First-principles data

a-SiO$_{2}$ with an OH site density of 4.1 sites/nm², reaction O-H* + MoO2Cl2 → O-MoO2Cl* + HCl at a full inhibitor layer of butyl(dimethylamino)dimethylsilane (bound by SiMe2(nBu)(NMe2) + H* → SiC6H15* + C2H7N; 2.1 per nm²), less one molecule per cell,, 1.45 nm² cell | optB88-vdW//r2SCAN+rVV10 (remark: not checked against measurements; one patch of a glass that a learned potential made; the slab has a lower form) | transition-state energy relative to the separated reactants 0.00 eV | E$_{a}$ from the adsorbed state 0.74 eV | reaction energy to the adsorbed products, relative to the separated reactants -0.53 eV | energy of the separated products relative to the separated reactants -0.10 eV